Calculated properties

1. triclinic V4O9N (P1, No. 1), near pair: r2SCAN+D3(BJ) (remark: doubtful: the reference from which the result counts may be unsound) pair interaction energy E_int (negative values indicate attraction) -0.241 eV
2. monoclinic CrNi12Ge5 (C2/m, No. 12), near pair: PET-OMat-S (machine-learned potential) pair interaction energy E_int (negative values indicate attraction) -0.055 eV
3. monoclinic Nb10Ta5ScC8 (Pm, No. 6), near pair: HISS (remark: doubtful: it includes the strain energy of another functional's geometry) pair interaction energy E_int (negative values indicate attraction) 0.307 eV
4. monoclinic W9Nb3S16Cl2Te6 (Cm, No. 8), far configuration: PET-OMAD-S (machine-learned potential) (remark: doubtful: it includes the strain energy of another functional's geometry) pair interaction energy E_int (negative values indicate attraction) -1.195 eV
5. triclinic Sn5Au3Ni3La3Sb (P1, No. 1), near pair: BLYP (remark: doubtful: it includes the strain energy of another functional's geometry) pair interaction energy E_int (negative values indicate attraction) -0.002 eV
6. Mg4Si4SeO11 (P1), middle pair: LAK (remark: doubtful: it includes the strain energy of another functional's geometry) pair interaction energy E_int (negative values indicate attraction) -4.713 eV
7. monoclinic W8PbTa7 (C2/m, No. 12), far configuration: PET-OMat-S (machine-learned potential) pair interaction energy E_int (negative values indicate attraction) -0.039 eV
8. monoclinic Al7Mg4Ge (C2, No. 5), far configuration: HSE (remark: doubtful: it includes the strain energy of another functional's geometry) pair interaction energy E_int (negative values indicate attraction) -0.100 eV
9. triclinic Pb5GaSTe5 (P1, No. 1), near pair: PET-MAD-S 1.6 (machine-learned potential) pair interaction energy E_int (negative values indicate attraction) 0.179 eV
10. W4Sn2TeS7Se4 (P1), far pair: optB88-vdW (remark: doubtful: it includes the strain energy of another functional's geometry) pair interaction energy E_int (negative values indicate attraction) 0.215 eV
11. Ga6Al9As2P10Sb3 (C2), middle pair: N12 (remark: doubtful: the reference from which the result counts may be unsound) pair interaction energy E_int (negative values indicate attraction) 0.048 eV
12. Zr13V2Ni12Al3 (P1), close pair: SevenNet-0 (machine-learned potential) pair interaction energy E_int (negative values indicate attraction) 0.521 eV